| formula | space group | system | method | remark | calculated surface electronic gap [eV] |
|---|---|---|---|---|---|
| monoclinic SrP3 (1 1 0) surface | No. 12 | top layer Sr, then P | r²SCAN | - | 0.00 |
| triclinic Y2SiO4(CO3) | No. 2 | (0 0 1) face, top layer 2 O, then O | r²SCAN | - | 5.20 |
| hexagonal La3FeAlS7 (11-20) surface | No. 173 | top layer La, then La | r²SCAN | - | 0.78 |
| tetragonal RbBa4Sb3O (1 0 1) surface | No. 140 | top layer half a layer of RbBa2, then Sb | r2SCAN+rVV10 | - | 0.00 |
| Zn2SiO4-IV (0 1 0) surface | - | top layer O, then Zn | r²SCAN | - | 1.94 |
| PdO2 | Pnnm | (010) surface, ending in half a plane of O over Pd, 2 O and Pd | r²SCAN | - | 0.00 |
| rutile SnO2 | P42/mnm | (101) surface, ending in O over Sn | r²SCAN | - | 1.33 |
| orthorhombic V2O5 (0 0 1) surface | No. 59 | top layer O, then V | r2SCAN+rVV10 | - | 2.05 |
| monoclinic Ca2MnHfO6 (1 0 -1) surface | No. 14 | top layer O, then O and O | r2SCAN+U | - | 1.59 |
| Sr6Mg7H26 | C2/m | (51-2) surface, ending in half a plane of H over H, H, half a plane of H and 2 H | r²SCAN | - | 3.49 |
| monoclinic BaSiO3 (1 0 -1) surface | No. 15 | top layer O, then Ba | r²SCAN | - | 4.58 |
| orthorhombic LaTaO4 (1 1 0) surface | - | top layer O, then La | r²SCAN | - | 3.70 |
| monoclinic Sc2Se3 (1 3 1) surface | No. 12 | top layer Sc2Se3, then Sc2Se3 | r²SCAN | - | 0.93 |
| Sr2NBr | R-3m | (10-11) surface, ending in half a plane of Br over Sr | r²SCAN | - | 1.77 |
| orthorhombic LaTmO3 (0 1 0) surface | No. 62 | top layer half a layer of LaO, then O | r²SCAN | 4f levels left out | 3.22 |
| monoclinic SnGe2O6 (1 1 0) surface | No. 15 | top layer O, then O and Sn | r²SCAN | - | 2.76 |
| orthorhombic CdSiAsP (0 0 1) surface | No. 24 | top layer half a layer of As, then CdSi | r²SCAN | - | 1.06 |
| rhombohedral Ca4MnF10 (01-15) surface | No. 166 | top layer 5 F, then Ca4Mn | r2SCAN+U | - | 5.16 |
| monoclinic SrHf(AsO4)2 (1 0 1) surface | No. 12 | top layer 2 O, then 2 O and As | r²SCAN | - | 4.20 |
| monoclinic MoSi2O6 (1 1 -1) surface | No. 15 | top layer O, then Si | r2SCAN+U | - | 1.22 |
| beta-Rb2C2O4 (1 1 1) surface | - | top layer O, then Rb | r²SCAN | - | 3.08 |
| thortveitite-type Mn2As2O7 (0 1 0) surface | - | top layer Mn, then 2 O | r2SCAN+U | - | 2.19 |
| orthorhombic Bi2Se3 | Pnma | (100) surface, ending in Se over Bi | r2SCAN+rVV10 | - | 1.27 |
| BaMg2Ti2O7 | Imm2 | (100) surface, ending in BaMg2Ti2O7 over BaMg2Ti2O7 | r²SCAN | - | 2.09 |
| ZnMnSi2O6 | C2/c | (010) surface, ending in Zn (out of ZnO2) over 2 O (out of ZnO2) and Mn | r2SCAN+U | - | 2.93 |
| LiReO4 | P-1 | (01-1) surface, ending in O over 2 O | r²SCAN | - | 4.41 |
| La3ZnAlS7 | P63 | (11-20) surface, ending in La over S | r²SCAN | - | 2.60 |
| baddeleyite-type TiO2 | P21/c | (100) surface, ending in O over Ti | r²SCAN | - | 2.70 |
| rhombohedral NiRhF6 (01-12) surface | No. 148 | top layer half a layer of F, then 2 F and NiRh | r²SCAN | - | 0.13 |
| β-PtI2 (1 0 0) surface | - | top layer I, then Pt, I and I | r2SCAN+rVV10 | - | 1.18 |
| cubic RuSe2 (1 0 0) surface | - | top layer Se, then Ru | r²SCAN | - | 0.30 |
| orthorhombic ZnAlON (1 2 0) surface | No. 29 | top layer Zn0.5O0.5 (out of ZnAlON), then Zn0.5AlO0.5N (out of ZnAlON) and ZnAlON | r²SCAN | - | 2.41 |